Computed values

GeSi5 (space group C2/m) by DFT (PBEsol) → density 2.883 g/cm³, mean distance to the nearest neighbour 2.357 Å, lattice constant a 16.85 Å, lattice constant b 3.869 Å, lattice constant c 7.736 Å, β of the conventional cell 103.3 °
NbO2 (space group I41/amd) by DFT-LDA → density 6.152 g/cm³, mean distance to the nearest neighbour 1.980 Å, lattice constant a 3.959 Å, lattice constant c 8.604 Å, shortest distance from Nb to another atom 1.980 Å [observed: NbO2 (tetragonal, I41/a): density 5.9 g/cm³ (theoretical density)]
BiIn3 (space group Fm-3m) by r2SCAN meta-GGA → density 8.018 g/cm³, mean distance to the nearest neighbour 3.339 Å, lattice constant a 7.711 Å, mean distance from the In site to its 8 nearest neighbours 3.339 Å
Ag6GeCrS8 (space group Pm) by DFT (PBEsol) → density 5.054 g/cm³, mean distance to the nearest neighbour 2.276 Å, lattice constant a 6.553 Å, lattice constant b 7.672 Å, lattice constant c 6.721 Å, β of the conventional cell 90.83 °
Ag6InSi (space group P4/mmm) by DFT (PBEsol) → density 9.702 g/cm³, mean distance to the nearest neighbour 2.834 Å, lattice constant a 4.083 Å, lattice constant c 8.111 Å, mean distance from the Si site to its 12 nearest neighbours 2.840 Å
ordered YSc0.5Al0.5N2 (space group R-3m) by DFT-LDA → density 5.414 g/cm³, mean distance to the nearest neighbour 2.238 Å, lattice constant a 3.225 Å, lattice constant c 31.24 Å, mean distance from the Al site to its 6 nearest neighbours 2.161 Å
ordered ReS0.75Se0.75Te0.5 (space group Pm) by PBE+D3(BJ) → density 9.398 g/cm³, mean distance to the nearest neighbour 2.469 Å, lattice constant a 5.942 Å, lattice constant b 3.137 Å, lattice constant c 12.63 Å, β of the conventional cell 90.19 °
W2Ta (space group P-3m1) by DFT (PBEsol) → density 18.71 g/cm³, mean distance to the nearest neighbour 2.754 Å, lattice constant a 4.507 Å, lattice constant c 2.768 Å, mean distance from the Ta site to its 8 nearest neighbours 2.768 Å
CoMnC2O6 (space group R-3) by DFT (PBE) → density 3.880 g/cm³, mean distance to the nearest neighbour 1.472 Å, lattice constant a 4.745 Å, lattice constant c 15.40 Å, mean distance from the Co site to its 6 nearest neighbours 2.129 Å
HgNa2Cl3 (space group P-3m1) by DFT (PBEsol) → density 4.154 g/cm³, mean distance to the nearest neighbour 2.837 Å, lattice constant a 4.025 Å, lattice constant c 10.06 Å, mean distance from the Hg site to its 6 nearest neighbours 2.976 Å
Pb2LaBa3 (space group Immm) by DFT (PBEsol) → density 6.476 g/cm³, mean distance to the nearest neighbour 3.481 Å, lattice constant a 4.993 Å, lattice constant b 5.370 Å, lattice constant c 18.46 Å, mean distance from the Pb site to its 9 nearest neighbours 3.635 Å
Cd2SeTe (space group P-4m2) by r2SCAN meta-GGA → density 5.599 g/cm³, mean distance to the nearest neighbour 2.719 Å
Cd3ZnO4 (space group P-43m) by DFT (PBE) → density 6.138 g/cm³, mean distance to the nearest neighbour 2.096 Å, lattice constant a 5.016 Å, mean distance from the O site to its 4 nearest neighbours 2.176 Å
L10 FePt (space group P4/mmm) by DFT (PBEsol) → density 15.45 g/cm³, mean distance to the nearest neighbour 2.664 Å, lattice constant a 2.688 Å, lattice constant c 3.734 Å, shortest distance from Pt to another atom 2.664 Å [observed: a = 2.719, c = 3.722 Å (CuAu type (L1_0), primitive tetragonal cell, c/a = 1.369); FePt (tetraferroplatinum, P4/mmm): density 15.07 g/cm³]
RuPdEuAs2 (space group P4/nmm) by DFT (PBE) → density 8.874 g/cm³, mean distance to the nearest neighbour 2.658 Å, lattice constant a 4.297 Å, lattice constant c 10.32 Å, mean distance from the Ru site to its 4 nearest neighbours 2.480 Å
TiSiCSn (space group R3m) by rev-vdW-DF2 → density 5.256 g/cm³, mean distance to the nearest neighbour 2.172 Å, lattice constant a 3.104 Å, lattice constant c 23.48 Å, mean distance from the Ti site to its 7 nearest neighbours 2.961 Å
ZrSc2N2S2 (space group P-6m2) by DFT (PBE) → density 3.783 g/cm³, mean distance to the nearest neighbour 2.366 Å, lattice constant a 3.499 Å, lattice constant c 11.31 Å, mean distance from the Sc site to its 6 nearest neighbours 2.513 Å
Sc2BiLuO6 (space group P4/mmm) by DFT (PBEsol) → density 7.430 g/cm³, mean distance to the nearest neighbour 2.148 Å, lattice constant a 3.991 Å, lattice constant c 7.997 Å, mean distance from the Sc site to its 6 nearest neighbours 1.998 Å
cubic LaAlO3, uniaxially strained by +2% along [110] by r2SCAN meta-GGA → density 6.464 g/cm³, mean distance to the nearest neighbour 2.052 Å, shortest distance from La to its first shell of neighbours 2.674 Å, longest distance from La to its first shell of neighbours 2.731 Å, mean transverse strain -0.408 % [observed: unstrained LaAlO3 (perovskite, R-3c): density 6.532 g/cm³ (from unit-cell volume)]
ZrSiO4 (space group P21) by DFT (PBEsol) → density 5.084 g/cm³, mean distance to the nearest neighbour 1.787 Å, lattice constant a 5.000 Å, lattice constant b 4.803 Å, lattice constant c 5.028 Å, β of the conventional cell 97.35 ° [observed: ZrSiO4 (zircon, metamict): density 4.598 g/cm³ (single crystal, 298 K, metamict (radiation-damaged), bulk density)]
InAuSSe (space group P3m1) by PBE+D3(BJ) → density 6.741 g/cm³, mean distance to the nearest neighbour 2.508 Å, lattice constant a 4.197 Å, mean distance from the In site to its first shell of neighbours 2.465 Å
SnAl2CuO6 (space group P-3m1) by PBE+D3(BJ) → density 4.990 g/cm³, mean distance to the nearest neighbour 1.909 Å, lattice constant a 3.127 Å, lattice constant c 13.06 Å, mean distance from the Cu site to its 6 nearest neighbours 2.090 Å
KNO3 (space group R32) by DFT-LDA → density 2.146 g/cm³, mean distance to the nearest neighbour 1.530 Å, lattice constant a 5.449 Å, lattice constant c 9.130 Å, shortest distance from K to another atom 2.637 Å [observed: KNO3 (orthorhombic, Pnma): density 2.11 g/cm³ (298 K)]
Pt5CoGeSi5 (space group Pm) by DFT (PBE) → density 11.94 g/cm³, mean distance to the nearest neighbour 2.426 Å, lattice constant a 6.036 Å, lattice constant b 3.407 Å, lattice constant c 8.445 Å, β of the conventional cell 92.05 °
MoSeTe (space group Pmn21) by DFT (PBE) → density 7.695 g/cm³, mean distance to the nearest neighbour 2.593 Å, lattice constant a 3.397 Å, lattice constant b 5.821 Å, lattice constant c 6.602 Å, mean distance from the Mo site to its 6 nearest neighbours 2.630 Å
normal spinel Ga2CuO4 by DFT (PBEsol) → density 6.119 g/cm³, mean distance to the nearest neighbour 1.975 Å, lattice constant a 8.338 Å, mean distance from the Cu site to its 4 nearest neighbours 1.967 Å [observed: density 6.17 g/cm³ (spinel, X-ray density), a = 8.31 Å (spinel)]
GaInYP3 (space group C2/m) by DFT (PBEsol) → density 5.090 g/cm³, mean distance to the nearest neighbour 2.635 Å, lattice constant a 16.66 Å, lattice constant b 3.891 Å, lattice constant c 7.589 Å, β of the conventional cell 103.7 °
Ge3C (space group P3m1) by DFT-LDA → density 5.739 g/cm³, mean distance to the nearest neighbour 2.126 Å, lattice constant a 3.577 Å, lattice constant c 12.01 Å, mean distance from the C site to its 4 nearest neighbours 2.102 Å
CoSi2 (space group I4/mmm) by DFT (PBE) → density 5.294 g/cm³, mean distance to the nearest neighbour 2.338 Å, lattice constant a 3.202 Å, lattice constant c 7.041 Å, shortest distance from Co to another atom 2.356 Å [observed: CoSi2 (cubic, Fm-3m): density 4.95 g/cm³]
ordered PbTe0.75Se0.25 (space group R3m) by DFT (PBEsol) → density 8.213 g/cm³, mean distance to the nearest neighbour 3.067 Å, lattice constant a 9.022 Å, lattice constant c 11.10 Å, mean distance from the Pb site to its 6 nearest neighbours 3.199 Å
WBi2Te6 (space group R-3), at p = 1.5 GPa by DFT (PBE) → density 8.059 g/cm³, mean distance to the nearest neighbour 2.822 Å, mean distance from the Bi site to its 10 nearest neighbours 3.598 Å
SnGe4C (space group C2) by DFT (PBEsol) → density 6.254 g/cm³, mean distance to the nearest neighbour 2.145 Å, lattice constant a 8.228 Å, lattice constant b 8.088 Å, lattice constant c 6.723 Å, β of the conventional cell 90.31 °